Task: estimate the r2SCAN meta-GGA result for monoclinic yttrium oxytungstate.
Answer: elastic constant C<sub>11</sub> 256 GPa, elastic constant C<sub>12</sub> 104 GPa, elastic constant C<sub>13</sub> 113 GPa, elastic constant C<sub>22</sub> 310 GPa, elastic constant C<sub>23</sub> 115 GPa and elastic constant C<sub>33</sub> 268 GPa

Task: estimate the r2SCAN+rVV10 result for YAg2SnCl8 in P2/m.
Answer: abs. cross section per particle volume (small sphere in water, 400–700 nm) 2.2 μm²/μm³ and abs. cross section per particle volume (small sphere in water, 700–1350 nm) 5.5 μm²/μm³

Q: What does r2SCAN meta-GGA give for SrRh<sub>2</sub>P<sub>4</sub> in I4/mmm, tetragonal?
A: The unscreened plasma frequency is 4.46 eV, the rms band velocity at the Fermi level is 6.25 ×10⁵ m/s, the electrical resistivity times electron MFP is 16.1 ×10⁻¹⁶ Ω m², the lowest Drude plasma frequency is 3.61 eV, the largest principal plasma frequency is 4.82 eV and the resistivity scaling figure of merit ρλ for the best axis is 13.7 ×10⁻¹⁶ Ω m².

Task: estimate the HSE06 hybrid DFT result for CaLuCuSe<sub>2</sub>S in Cmcm, orthorhombic.
Answer: calculated direct gap E<sub>g</sub>^dir 2.32 eV and calculated E<sub>g</sub> (with SOC) 1.89 eV